First-principles data

Task: estimate the DFT (r2SCAN) result for V2CGe MAX phase (11-20) (7.4 Å film).
Answer: work function 4.17 eV

Q: What does hybrid DFT (HSE06) give for a thin film exposing the (111) face of Ru3 V1 (about 9 Å thick, with Zn for the outermost Ru)?
A: The work function is 4.79 eV.

Task: estimate the MS0 result for Ag9 Cu1 (110) (P4/mmm) (8.1 Å film).
Answer: work function 4.23 eV

Q: What does DFT (r2SCAN) give for Cu1 La1 Pd1 Sn2 (100) (P4/nmm) (9.0 Å film)?
A: The work function is 4.13 eV.